DFT results

| formula | case | theory | remark | result |
|---|---|---|---|---|
| adsorbed CH3CH(CH)CH3 on Al/Ni-terminated NiAl(110) | - | optB88-vdW//rev-vdW-DF2 | the same calculation in rev-vdW-DF2 missed its lab check | formation energy relative to CH4(g) and H2(g) 3.15 eV |
| α-cristobalite SiO2(101) with single silanols (one OH per surface Si) at 4.9 per nm² | reaction O-SiCl3* + H2O → O-SiCl2(OH)* + HCl (co-reactant's ligand exchange; following O-H* + SiCl4 → O-SiCl3* + HCl; the grafted Si is bonded to one O of the surface), 1.63 nm² supercell | transition-state theory on ωB97M-V//r2SCAN+rVV10 | r2SCAN+rVV10 missed its lab check on barriers; a higher saddle may lie on the way | log10 of the rate constant in s⁻¹ from the adsorbed state at 300 °C 4.8; log10 of the rate constant in s⁻¹ from the adsorbed state at 400 °C 5.7 |
| otherwise H-covered Ge(001)-2×1 with its in-plane lattice constant strained by −1.5% | reaction Cl* + H* → HCl(g) (recombinative desorption) at the two atoms of one dimer (Ge-Cl and Ge-H), 2.48 nm² supercell | r2SCAN+rVV10 | not checked against measurements | reaction energy ΔE_r to the isolated products 2.11 eV; reaction energy with products still adsorbed 1.79 eV; desorption energy of the volatile product 0.32 eV |
| a-InGaZnO4 (cooling rate 270 K/ps) | In atom (bonded to 6 O; 3.81 Å from the defect) at an O vacancy holding two H (charge +2; as one H on metal and a hydroxyl; the missing O was bonded to 2 Ga and 1 Zn; nearest metals Ga at 1.8 Å, Zn at 1.9 Å, Ga at 2.4 Å, In at 2.8 Å and Zn at 3.6 Å) | LAK on r2SCAN geometries | such values missed their lab check, which had only other elements; a learned potential made the glass; includes a lasting rearrangement of the glass | ¹¹⁵In nuclear quadrupole coupling constant (C_Q) -131 MHz |
| the gas-phase dissociation CHF2CF2CH2F → CHF2CF2 + CH2F | parent molecule: 1,1,2,2,3-pentafluoropropane | PBE0-D3(BJ)//ωB97X-D3(BJ) | not checked against measurements | bond strength (BDE, 0 K) 3.82 eV |
| *SiH2CH3 → *SiHCH3 + *H over Ru(0001) | - | RPBE//rev-vdW-DF2 | not checked against measurements; a bond is so stretched that an adsorbate may be little more than its pieces | reaction energy for separately adsorbed reactants and products -0.12 eV |
| reaction SiH3SiHSiH3* → SiH3SiH* + SiH3* on Mo/Si-terminated tetragonal MoSi2(110) | - | harmonic transition-state theory on RPBE//rev-vdW-DF2 | an adsorbate has partly split | lg(k_fwd/s⁻¹) at 200 °C 7.5; lg(k_fwd/s⁻¹) at 300 °C 8.5; lg(k_fwd/s⁻¹) at 400 °C 9.2 |
| wz-AlN with La on 8.33% of all cation sites, ordered into alternate cation layers along c | Al44La4N48 cell relaxed to zero stress, spatially uniform P reversal passing through the layered hexagonal configuration | LDA | the same calculation in r2SCAN+rVV10 missed its lab check; real films switch at far lower fields | intrinsic switching field from the maximum slope of the energy path, forward 39.7 MV/cm; backward-switching intrinsic E_c, from the steepest gradient of the energy–polarization path 39.6 MV/cm |
| TiN(100), initially unterminated, after 5.6 N/nm² were exchanged for 3 Cl each | 0.71 nm² supercell | r2SCAN+rVV10 | a rebuilt layer, which a real surface needn't reach; from a provisional projection | average Ti-N back-bond ICOHP before surface modification (bonds that stay intact, surface Ti that receives 1 added Cl) -3.21 eV; mean ICOHP of the intact Ti–N back bonds after modification, for surface Ti bonded to 1 added Cl -3.37 eV |
| EtSH adsorbed on Si(100)-(2×1), with one Cl on each dimer atom | undissociated, 0.85 molecules/nm² | RPA+rSE@PBEsol//r2SCAN+rVV10 | not checked against measurements | E_ads (negative for stable adsorption) -0.27 eV |
| clean Si(001)-(2×1) | reaction SiH2(g) → SiH2* (addition to dangling bonds; the Si atom bridges the two sites) at neighbouring atoms of two dimers in one row (bare Ge and bare Ge), 2.36 nm² supercell | r2SCAN+rVV10 | not checked against measurements; a state with two lone dangling bonds may have a lower, spin-polarized form; a structure isn't fully relaxed | reaction energy relative to the separated reactants -3.26 eV |
| β-Si3N4(0001) with 6.0 NH2 and 6.0 NH per nm² | band of the N-H stretch of hydrogen-bonded NH bonded to Hf and Si (one mode per cell) at the reacting site after the step N-H* + HfCp(NMe2)3 → N-Hf(C5H5)(NMe2)2* + HNMe2, 1.5 nm² cell | PBEsol | not checked against measurements; the product may have lower forms; rough, from few k-points | integrated IR absorption intensity per cell, summed over both in-plane polarisations 540 km/mol |